At the r2SCAN+U+rVV10 level, CsTiBr₃ (space group C2/m, no. 12) shows a rms displacement at 298 K (Cs, a) of 0.166 Å, a rms displacement at 298 K (Cs, b) of 0.167 Å, a rms displacement at 298 K (Cs, c) of 0.209 Å, a rms displacement at 298 K (Ti, a) of 0.132 Å, a rms displacement at 298 K (Ti, b) of 0.132 Å and a rms displacement at 298 K (Ti, c) of 0.139 Å.
At the r2SCAN level, KNd₂CuS₄ (space group Cmcm, no. 63) (temp. 600 K) shows a median free path (heat carriers) of 13 nm, a median speed (heat carriers) of 2.2 km/s and a median lifetime (heat carriers) of 5.4 ps.